First-principles data

tetragonal In$_{4}$Pd$_{17}$Se$_{4}$ [I4/m, tetragonal], element: Pd; r2SCAN, initial state alone; site-averaged Pd 3d5/2 BE (initial-state approximation) 335.23 eV; site-to-site spread (max − min) of Pd 3d5/2 binding energies in the initial-state approximation 0.36 eV